Computed values

## Mo₃Ir in Pm-3n, (210) surface plane
DFT (r2SCAN) results
γ_surf: 2.98 J/m^2

## Ti₄CuO₂ in P-3m1
DFT (r2SCAN) results
calculated density: 5.60 g/cm^3
energy relative to the most stable decomposition products: 133 meV per atom
crystal binding energy relative to isolated atoms: 5.62 eV/atom
D(E_F): 0.61 per eV per atom

## NiIrP in Pnma
DFT (r2SCAN) results
calculated density: 12.29 g/cm^3
energy relative to the most stable decomposition products: 117 meV per atom
crystal binding energy relative to isolated atoms: 5.46 eV/atom
D(E_F): 0.31 per eV per atom

## Ge5Te6 in R-3m
DFT (r2SCAN) results
shear modulus G: 8 GPa
elastic modulus: 23 GPa

## V₃Ga₂N in P4₁32, (111) surface plane
r²SCAN+rVV10 results
γ_surf: 2.28 J/m^2

## K₂CuSb in Cmcm
r²SCANh results
net magnetic moment μ: 0.00 μB/atom

## CaCuSeF in P4/nmm
DFT (r2SCAN) results
shear modulus G: 34 GPa
elastic modulus: 89 GPa

## Ag₂CdSiTe₄ in I-42m, (105) surface plane
DFT (r2SCAN) results
remark: perhaps lowered by a distortion
γ_surf: 0.30 J/m^2

## ordered AgTe₀.₅Se₁.₅ in Cc, (021) surface plane
r²SCAN+rVV10 results
γ_surf: 0.47 J/m^2

## CoPtBe₂ in Fm-3m
DFT (r2SCAN) results
maximum local magnetic moment: 1.00 μB
net magnetization: 0.00 T
magnitude of the spin polarisation P at the Fermi energy: 0.00 %
min(E_non-FM) − E_FM: -45 meV per magnetic atom

## In₂AsS in P4/mmm
r²SCANh results
calculated band gap: 0.00 eV

## Mn₃Co₄Ge₆ in Cmm2, (111) surface plane
DFT (r2SCAN) results
γ_surf: 1.32 J/m^2